Formula & Space group & Theory & Result \\
\hline
cerium metal (Ce) & Cmcm, no. 63 & DFT (r2SCAN) & resistivity times mean free path along worst axis 11.1 ×10⁻¹⁶ Ω m²; spin polarisation of current 2 % \\
K$_3$GaS$_3$ & P2$_1$/c, no. 14 & r²SCAN+rVV10 & gap slope with pressure 175 meV/GPa; theoretical gap slope with log volume -3.96 eV; theoretical least direct gap slope with log volume -3.96 eV; hydrostatic bulk modulus 22.5 GPa \\
RuAl$_2$ & I4/mmm, no. 139 & DFT (r2SCAN) & permittivity at 633 nm (ε1) 22; permittivity at 633 nm (ε2) 8.2 \\
trigonal Cs2UF6 & P-3m1 & r²SCAN+U & distance to the next valence band of its spin 0.34 eV \\
FeNiPt$_2$ & P4/mmm, no. 123 & hybrid DFT (HSE06) & theoretical band gap 0.00 eV \\
KNaTlSb & F-43m, no. 216 & r²SCAN+rVV10 shifted to the HSE06 gap & direct absorption at 589 nm 57 per μm; efficiency of an ideal solar cell 0.5 μm thick by direct absorption 2.9 % \\
VNi4Ir & C2/m & DFT (r2SCAN) & elastic constant (C11) 421 GPa; elastic constant (C12) 171 GPa; elastic constant (C13) 149 GPa; elastic constant (C22) 430 GPa; elastic constant (C23) 133 GPa; elastic constant (C33) 455 GPa \\
C11H16BrN & P21 & hybrid DFT (HSE06) & theoretical least direct gap 5.02 eV; theoretical band gap with spin-orbit coupling 4.90 eV \\